First-principles data

With r2SCAN, we obtain for Ca2Rh3CuAs4 (space group P-4m2, #115) (remark: metallic, and in good metals electrons carry most of the heat) a Pugh's ratio B/G of 4.74, a longitudinal acoustic velocity of 4.60 km s⁻¹, a transverse elastic wave velocity vt of 1.87 km s⁻¹, an average speed of sound of 2.11 km s⁻¹, a Debye temperature of 240 K and a κ_min of 0.67 W/m·K.

With r2SCAN+rVV10, we obtain for C12H8Cl2N2 (space group P2_1/c, #14) a Pugh's ratio B/G of 2.79, a longitudinal acoustic velocity of 3.31 km s⁻¹, a transverse elastic wave velocity vt of 1.63 km s⁻¹, an average speed of sound of 1.83 km s⁻¹, a Debye temperature of 245 K and a κ_min of 0.74 W/m·K.

Calculations on Y4Sn3 (space group I-43d, #220) with r2SCAN (remark: metallic, and in good metals electrons carry most of the heat) yield a Pugh's ratio B/G of 1.65, a longitudinal acoustic velocity of 4.43 km s⁻¹, a transverse elastic wave velocity vt of 2.56 km s⁻¹, an average speed of sound of 2.84 km s⁻¹, a Debye temperature of 277 K and a κ_min of 0.57 W/m·K.

Calculations on Hf3NbFe4 (space group P4/mmm, #123) with r2SCAN (remark: metallic, and in good metals electrons carry most of the heat) yield a Pugh's ratio B/G of 2.19, a longitudinal acoustic velocity of 4.75 km s⁻¹, a transverse elastic wave velocity vt of 2.53 km s⁻¹, an average speed of sound of 2.82 km s⁻¹, a Debye temperature of 339 K and a κ_min of 0.89 W/m·K.

With r2SCAN+U, we obtain for NiPtTeO6 (space group P4_2nm, #102) a Pugh's ratio B/G of 2.62, a longitudinal acoustic velocity of 6.28 km s⁻¹, a transverse elastic wave velocity vt of 3.16 km s⁻¹, an average speed of sound of 3.54 km s⁻¹, a Debye temperature of 476 K and a κ_min of 1.4 W/m·K.

Calculations on Ti6CrCo5 (space group Cmmm, #65) with r2SCAN (remark: metallic, and in good metals electrons carry most of the heat) yield a Pugh's ratio B/G of 1.87, a longitudinal acoustic velocity of 6.47 km s⁻¹, a transverse elastic wave velocity vt of 3.61 km s⁻¹, an average speed of sound of 4.02 km s⁻¹, a Debye temperature of 506 K and a κ_min of 1.4 W/m·K.

With r2SCAN, we obtain for MgNiGa5 (space group P4/mmm, #123) (remark: metallic, and in good metals electrons carry most of the heat) a Pugh's ratio B/G of 4.03, a longitudinal acoustic velocity of 4.11 km s⁻¹, a transverse elastic wave velocity vt of 1.77 km s⁻¹, an average speed of sound of 2.00 km s⁻¹, a Debye temperature of 236 K and a κ_min of 0.66 W/m·K.

With r2SCAN+rVV10, we obtain for ZnInAlTe2Se2 (space group P1) a Pugh's ratio B/G of 1.84, a longitudinal acoustic velocity of 3.59 km s⁻¹, a transverse elastic wave velocity vt of 2.01 km s⁻¹, an average speed of sound of 2.24 km s⁻¹, a Debye temperature of 218 K and a κ_min of 0.45 W/m·K.

With r2SCAN, we obtain for Hf4SnC2P (space group P-6m2, #187) (remark: metallic, and in good metals electrons carry most of the heat) a Pugh's ratio B/G of 1.43, a longitudinal acoustic velocity of 5.32 km s⁻¹, a transverse elastic wave velocity vt of 3.20 km s⁻¹, an average speed of sound of 3.54 km s⁻¹, a Debye temperature of 416 K and a κ_min of 1.0 W/m·K.

Calculations on C8H8CoN4O2S2 (space group P21/c) with r2SCAN+rVV10 yield a Pugh's ratio B/G of 3.39, a longitudinal acoustic velocity of 3.87 km s⁻¹, a transverse elastic wave velocity vt of 1.78 km s⁻¹, an average speed of sound of 2.00 km s⁻¹, a Debye temperature of 269 K and a κ_min of 0.84 W/m·K.

With r2SCAN, we obtain for Nb3BP (space group Cmcm, #63) (remark: metallic, and in good metals electrons carry most of the heat) a Pugh's ratio B/G of 1.91, a longitudinal acoustic velocity of 7.00 km s⁻¹, a transverse elastic wave velocity vt of 3.88 km s⁻¹, an average speed of sound of 4.33 km s⁻¹, a Debye temperature of 527 K and a κ_min of 1.4 W/m·K.

Calculations on LaCuO3 (space group Ama2, #40) with r2SCAN yield a Pugh's ratio B/G of 2.29, a longitudinal acoustic velocity of 5.78 km s⁻¹, a transverse elastic wave velocity vt of 3.04 km s⁻¹, an average speed of sound of 3.40 km s⁻¹, a Debye temperature of 420 K and a κ_min of 1.1 W/m·K.

Calculations on Ca2Ir2Zn3 (space group C2/m, #12) with r2SCAN (remark: metallic, and in good metals electrons carry most of the heat) yield a Pugh's ratio B/G of 2.36, a longitudinal acoustic velocity of 3.69 km s⁻¹, a transverse elastic wave velocity vt of 1.92 km s⁻¹, an average speed of sound of 2.15 km s⁻¹, a Debye temperature of 238 K and a κ_min of 0.58 W/m·K.

Calculations on Sc5Zr5Bi6 (space group Amm2, #38) with r2SCAN (remark: metallic, and in good metals electrons carry most of the heat) yield a Pugh's ratio B/G of 2.20, a longitudinal acoustic velocity of 4.05 km s⁻¹, a transverse elastic wave velocity vt of 2.16 km s⁻¹, an average speed of sound of 2.41 km s⁻¹, a Debye temperature of 248 K and a κ_min of 0.56 W/m·K.

With r2SCAN, we obtain for LaSc2In3 (space group P4/mmm) (remark: metallic, and in good metals electrons carry most of the heat) a Pugh's ratio B/G of 2.34, a longitudinal acoustic velocity of 3.96 km s⁻¹, a transverse elastic wave velocity vt of 2.07 km s⁻¹, an average speed of sound of 2.31 km s⁻¹, a Debye temperature of 236 K and a κ_min of 0.53 W/m·K.

Calculations on Mg14FeCrO16 (space group Pmmm, #47) with r2SCAN+U yield a Pugh's ratio B/G of 1.42, a longitudinal acoustic velocity of 9.16 km s⁻¹, a transverse elastic wave velocity vt of 5.52 km s⁻¹, an average speed of sound of 6.11 km s⁻¹, a Debye temperature of 860 K and a κ_min of 2.5 W/m·K.